Task: estimate the HSE06 result for Mn3YO5 in R-3m, no. 166.
Answer: calculated band gap Eg 1.78 eV

Task: estimate the r²SCAN+U+rVV10 result for epsilon-FeO2H.
Answer: total magnetic moment per atom 0.00 μB/atom

Q: What does r2SCAN give for Cr2BiO5 in P212121, no. 19?
A: The ρ is 6.92 g/cc, the energy above the lowest-energy combination of other phases is 71 meV per atom and the cohesive energy per atom is 4.88 eV atom⁻¹.

Q: What does r2SCAN give for NiZr2Ge2 in C2/m, no. 12?
A: The incompressibility is 151 GPa.

Task: estimate the r²SCAN+rVV10 result for a (111) slab of SnCa2S4 in Pbam, no. 55.
Answer: ionization energy 5.64 eV

Q: What does r²SCAN+U give for MoOF2 in C2, no. 5?
A: The ρ is 3.85 g/cc and the energy above the lowest-energy combination of other phases is 71 meV per atom.

Q: What does r2SCAN give for WB6 in P63/mmc, no. 194?
A: The total magnetic moment per atom is 0.00 μB/atom.

Task: estimate the r2SCAN result for AlAu2Mg in Fm-3m, no. 225.
Answer: energy of the top of the occupied d states -4.04 eV

Q: What does r²SCAN+rVV10 give for ScAlTe3 in Cmc21 (no spin)?
A: The volume per atom is 31.4 Å³ per atom.

Q: What does the RPA on the bulk modulus (on r²SCAN's orbitals) give for CuCaSeF in P4/nmm, no. 129?
A: The B0 (RPA) is 75 GPa.

Task: estimate the r2SCAN result for a (041) slab of Fe2MnB2 in Cmmm, no. 65.
Answer: work function φ 4.52 eV

Task: estimate the HSE06 result for Rb2K3Ag4TbCu4F32 in P4.
Answer: formation energy -1.91 eV atom⁻¹

Q: What does r²SCANh give for VCuLi2O4 in Pna21, no. 33?
A: The volume per atom is 10.8 Å³ per atom.

Q: What does r2SCAN give for Mn6VNb in P4/mmm, no. 123?
A: The incompressibility is 92 GPa.

Task: estimate the r²SCAN+rVV10, by a search for non-collinear orders result for CrPS4 in C2/m, no. 12.
Answer: total magnetic moment allowing for noncollinear order 0.00 μB per formula unit

Task: estimate the r²SCAN+rVV10 result for ZrHPO4F2 in P-1, no. 2.
Answer: ρ 3.21 g/cc, energy above the lowest-energy combination of other phases 35 meV per atom and cohesive energy per atom 5.67 eV atom⁻¹

Task: estimate the r2SCAN result for Ca2NiH6 in I4/mmm.
Answer: total magnetic moment per atom 0.00 μB/atom

Q: What does r2SCAN give for V2NiO6 in P21/c, no. 14?
A: The incompressibility is 130 GPa.

Task: estimate the r2SCAN result for TcMoC2 in R-3m, no. 166.
Answer: volume per atom 10.1 Å³ per atom

Q: What does r2SCAN give for CuBe4N3 in R-3m?
A: The incompressibility is 202 GPa.

Q: What does r2SCAN give for AuCs in I41md, no. 109?
A: The formation energy is -0.28 eV atom⁻¹.

Q: What does r2SCAN give for ScRhB in P2/m?
A: The volume per atom is 13.0 Å³ per atom.

Task: estimate the r2SCAN result for FeMn2HoB2 in P6/mmm, no. 191 (remark: 4f moments left out).
Answer: total magnetic moment per atom 1.06 μB/atom

Q: What does r²SCAN+rVV10 give for MnTlCs2Cl6 in P4/mmm, no. 123?
A: The modulus of elasticity in shear is 15 GPa and the Young's modulus E is 38 GPa.

Q: What does r2SCAN give for the (0001) surface of Co6PdPt in P-6m2?
A: The surface energy σ is 2.08 J/m².

Q: What does r2SCAN give for a (001) slab of TlV4LiC42S8 in P1, no. 1?
A: The surface energy σ is 0.05 J/m².

Q: What does r2SCAN give for ScRuIr5SnB in Imm2?
A: The formation energy is -0.44 eV atom⁻¹.

Task: estimate the r2SCAN result for NbMn3Os2 in C2/m.
Answer: incompressibility 183 GPa

Task: estimate the r2SCAN result for HfRhAg3O5 in C2/m, no. 12 (nonmagnetic calculation).
Answer: formation energy -1.41 eV atom⁻¹

Task: estimate the r²SCAN+DMFT at 600 K with U = 1 eV, J = 0.2 eV and a fixed double counting, paramagnetic result for orthorhombic NiTiSi (u: 1.0, j: 0.2, double counting: fixed, bands: r2scan, kelvin: 600).
Answer: band gap of the paramagnetic state from DMFT 0.0 eV, DMFT mass enhancement 1.02, DMFT Sommerfeld coefficient Cel/T per formula unit 0.6 mJ/(mol K²), largest long-lived local moment along one axis in paramagnetic DMFT 0.02 μB and maximum DMFT instantaneous local moment √⟨m_z²⟩ 1.49 μB

Task: estimate the r2SCAN result for Ni4Co2B in P21/c, no. 14 (remark: the magnetic order is undecided).
Answer: max. atomic moment 2.00 μB, magnetization 0.79 T, Fermi-level spin polarization magnitude 46 % and energy of the lowest non-ferromagnetic order relative to the ferromagnetic state 0.0 meV per magnetic atom

Task: estimate the r2SCAN result for a (0001) slab of WZnN2 in P63mc, no. 186.
Answer: surface energy σ 1.99 J/m²